First-principles data

Crystal & Space group & System & Method & Remark & Average electron effective mass [m0] \\
\hline
scandium indium gallium oxide Sc₂InGaO₆ & #146 & +1.5% [112̄0] uniaxial strain, lateral dimensions fixed & mBJ & - & 0.54 \\
yttrium scandium gallium nitride Y₂ScGaN₄ & #69 & - & LMBJ & doubtful & 0.43 \\
Ga₂Si₄O₁₁ & #2 & at the lattice parameters of Al₂Si₄O₁₁ & r2SCAN+D3(BJ) & - & 0.50 \\
CoTeCl & #12 & - & rev-vdW-DF2 & doubtful & 0.64 \\
copper mercury scandium telluride CuHgScTe₃ & #8 & - & r2SCAN+SOC & doubtful & 0.85 \\
copper(I) tetrathiophosphate (Cu₃PS₄) & #121 & - & TASK & - & 0.65 \\
ordered Zn₀.₇₅Hg₀.₂₅Se & #25 & - & HSEsol & - & 0.10 \\
SnF4 & C2/c & at 3 GPa & mTASK & - & 0.62 \\
C₄H₅N₃Se₅ & #2 & - & r2SCAN+D3(BJ) & doubtful & 1.73 \\
barium hafnium oxide Ba₅Hf₄O₁₃ & #139 & under uniaxial strain of -1% in the [001] direction & PBEsol & - & 0.48 \\
scandium bismuth sulfide ScBiS₃ & #161 & - & HSE06 & doubtful & 0.70 \\
Al₃Ga₅Se₅S₃ & #156 & external pressure of 4.5 GPa & r2SCAN+D3(BJ) & doubtful & 0.72 \\